DFT results

tetragonal niobium ruthenium nitride NbRuN (P4/nmm) by PBEsol → elastic stiffness coefficient c33 451.4 GPa, elastic stiffness coefficient c44 141.0 GPa, free-carrier plasma energy averaged over all directions 5.445 eV, basal-plane Drude plasma energy ħω_p 6.460 eV, unscreened plasma frequency along c 2.344 eV, directionally averaged resistivity–mean free path product 8.132 10⁻¹⁶ Ω m²
CsBr2F (P4/mmm), +3% biaxial strain in the (001) plane by HSE06@PBE → calculated smallest direct gap 3.222 eV
LiPt (P-6m2) by PBE → average DOS within approximately ±0.2 eV of the Fermi level 0.317 states/eV per atom, Fermi velocity averaged over the Fermi surface 8.567 10⁵ m/s
tetragonal NiRuAl₂ intermetallic (P4/mmm) by LDA (remark: without LO-TO splitting) → maximum zone-center phonon frequency (no LO-TO splitting) 398 cm⁻¹